Computed values

amorphous SiO$_2$ with 4.1 OH/nm², reaction O-SiHMe(OEt)* + H2O → O-SiHMe(OH)* + EtOH (co-reactant's ligand exchange; following O-H* + SiHMe(OEt)2 → O-SiHMe(OEt)* + EtOH; the grafted Si is bonded to one O of the surface), 1.45 nm² cell; r²SCAN+rVV10 (remark: not checked against measurements; one patch of a glass that a learned potential made); pre-reaction adsorption energy, negative when bound: -0.50 eV; ΔE$_{rxn}$ from the separated reactants to the separated products: 0.25 eV; reaction energy at the most stable site found, from separated reactants to separated products: 0.20 eV; reaction energy ΔE, separated reactants → adsorbed products (before desorption): -0.20 eV; energy cost of desorbing the gaseous product from the surface: 0.45 eV
Si(100)-(2×1), with one F on each dimer atom, etch step (*Si)2(*SiF)SnF + HF(g) → (*Si)2SnF2 + *SiHF (HF breaking the Sn-Si dimer bond; Sn in place of the reacting Si atom), 1.18 nm² cell; HSE06-D3(BJ)//r²SCAN+rVV10 with a ωB97M-V cluster correction (remark: not checked against measurements); initial-state adsorption energy E$_{ad}$ (negative for binding): -0.30 eV; energy change on forming the product from the separated reactants: -0.57 eV